crystal; symmetry; method; CBM effective mass [m_0]
HgPaCl₄; No. 74; r2SCAN+rVV10; 6.20
tetragonal yttrium pyrogermanate; -; r2SCAN; 0.48
ZrTe₃O₈; No. 206; r2SCAN; 1.00
glauberite (sodium calcium sulfate); -; r2SCAN; 0.54
K3La2DyTe6; C2/m; r2SCAN+rVV10; 0.56
InSbCl₆; No. 143; r2SCAN+rVV10; 0.85
LiMgScF₆; No. 102; r2SCAN; 15.00
ZrSe2Br2; C2/m; r2SCAN+rVV10; 0.87
Pb₂(C₂O₄)Cl₂; No. 12; r2SCAN; 3.50
KHICl; Pm; r2SCAN+rVV10; 0.44
Li2VO(P2O7); P21/c; r2SCAN+U; 41.00
monoclinic indium germanate; -; r2SCAN; 0.27
MnTa₂S₆; No. 12; r2SCAN+rVV10; 2.70
C6H10N4O; P-1; r2SCAN+rVV10; 8.90
CsMn₄Cl₉; No. 88; r2SCAN+U+rVV10; 12.00
NaAgCaBr₄; No. 74; r2SCAN+rVV10; 0.34
Tl3O(OH); C2/m; r2SCAN+rVV10; 0.81
NaLaMgH₆; No. 143; r2SCAN; 1.60
AgRhS₂; No. 156; r2SCAN; 0.34
C₈H₈O; No. 14; r2SCAN+rVV10; 2.80
BaSr₂GaO₄F; No. 140; r2SCAN; 0.42
SrZnCmRuO6; Pc; r2SCAN; 3.90
monoclinic zinc chloride; -; r2SCAN+rVV10; 0.43
RbBe₂B₂O₄(BO₃); No. 31; r2SCAN; 0.66